Simulation summary

orthorhombic Sc2Zn (space group Pnma, No. 62) by r²SCAN → ε1 at 633 nm -2.7, ε″(633 nm) 15
orthorhombic La12Cu5Bi (space group Immm, No. 71) by r²SCAN → smallest copper–copper separation d_min 2.59 angstrom, nearest-neighbour La–Cu distance 2.95 angstrom, nearest-neighbour La–Bi distance 3.51 angstrom
monoclinic Ba2SrAl2P4 (space group C2/m, No. 12) by r2SCAN+rVV10 → cell volume per atom 26.0 Å³ per atom
Sr2MgAsP (space group Cmc21) by HSE → calculated band gap 1.96 eV
NbCoNiPt (space group Pmmm) by r²SCAN → Drude plasma energy ħΩ_p 3.00 eV, r.m.s. Fermi speed 4.05 ×10⁵ m/s, product of electrical resistivity ρ and carrier mean free path λ 26.2 ×10⁻¹⁶ Ω m², smallest principal plasma frequency 2.84 eV, ωp,max 3.10 eV, electrical resistivity times electron mean free path (ρ·λ) for transport along the best axis 25.6 ×10⁻¹⁶ Ω m²
monoclinic Ba(VO)2(AsO4)2 (space group Cc, No. 9) by r2SCAN+U → nearest-neighbour V–O distance 1.59 angstrom, nearest-neighbour As–O distance 1.67 angstrom, nearest-neighbour Ba–O distance 2.62 angstrom
cubic TiCrRhGa (space group F-43m, No. 216) by r2SCAN + spin-orbit coupling → mL(Ti) with spins along the a direction -0.009 μB, mL(Cr) with spins along the a direction -0.015 μB, mL(Rh) with spins along the a direction 0.007 μB
cubic ZrCo4Al (space group F-43m, No. 216) by r²SCAN → magnetic moment per atom 0.90 μ_B/atom
cubic Ti3SiN4 (space group Pm-3m, No. 221) by r²SCAN → spectral reflectance R(λ) at 450 nm 45 %, spectral reflectance R(λ) at 550 nm 66 %, spectral reflectance R(λ) at 633 nm 76 %, spectral reflectance R(λ) at 650 nm 76 %
Ba6Ga5 (space group Immm) by r²SCAN → magnetic moment per atom 0.10 μ_B/atom
tetragonal Sc2MoRu5B2 (space group P4/mbm, No. 127) by r²SCAN → Mo quadrupolar coupling magnitude 1.90 MHz, frequency of the uppermost Mo NQR line 0.569 MHz, main component Vzz of the EFG tensor at B 0.06 ×10²¹ V/m², EFG asymmetry parameter η at the B site 0.36, B quadrupolar coupling magnitude 0.055 MHz, frequency of the uppermost B NQR line 0.028 MHz
orthorhombic TiNiAs2 (space group Pnma, No. 62) by r²SCAN → average Bader charge of Ti 1.42 e, average Bader charge of Ni 0.01 e, average Bader charge of As -0.71 e
tetragonal MnCu5Ge2 (space group P4/mmm, No. 123) by r²SCAN → Mn 3d partial density of states at the Fermi level per eV per Mn atom 0.50, Cu 3d partial density of states at the Fermi level per eV per Cu atom 0.087, Ge 4s partial density of states at the Fermi level per eV per Ge atom 0.071, Ge 4p partial density of states at the Fermi level per eV per Ge atom 0.28
fransoletite (Ca3Be2(HPO4)2(PO4)2·4H2O) by r²SCAN → m*h,∥c 6.0 m_e, b-axis hole mass mh,b 25 m_e
tetragonal Cu2Te2O5Cl2 (space group P-4, No. 81) by HSE → calculated Eg (direct) 3.48 eV, bandgap calculated with spin–orbit coupling (SOC) 3.40 eV
Ti12CuSn3 (space group Pmmm), 119Sn Mössbauer spectrum by r²SCAN → mean IS (vs. CaSnO3 or SnO2) 1.52 mm/s
Rb3CuF5 (space group P4/mbm) by r²SCAN → cell volume per atom 19.0 Å³ per atom
hexagonal CaAu2Sn (space group P6_3/mmc, No. 194) by r²SCAN → heat of formation -0.62 eV atom⁻¹
trigonal CsKPoO3 (space group P-3m1, No. 164) by r²SCAN → average Bader charge of Cs 0.84 e, average Bader charge of K 0.86 e, average Bader charge of Po 1.95 e, average Bader charge of O -1.22 e
trigonal CaAgGaF6 (space group P-31c, No. 163) by r2SCAN shifted to the HSE06 gap → n(E ⊥ c) at 589 nm 1.50, refractive index at 589 nm for light polarized along c 1.48
orthorhombic UFeAl (space group Amm2, No. 38) by r²SCAN → heat of formation -0.11 eV atom⁻¹; vs observed: UFeAl (P-62m): formation enthalpy -74.1 kJ/mol (high-temperature calorimetry)
tetragonal RbK2TeF (space group P4/mmm, No. 123) by r2SCAN+rVV10 → average Bader volume of Rb 26.9 Å3, average Bader volume of K 21.9 Å3, average Bader volume of Te 62.5 Å3, average Bader volume of F 16.5 Å3
monoclinic NaNpCl5 (space group C2/c, No. 15), 237Np Mössbauer spectrum by r²SCAN → isomeric shift of Np referred to NpAl2 -3 mm/s
monoclinic Na3Cr2PaSe6 (space group C2/m, No. 12) by r²SCAN → magnetic moment on the chromium atom 3.49 μB, magnetic moment on the protactinium atom 0.67 μB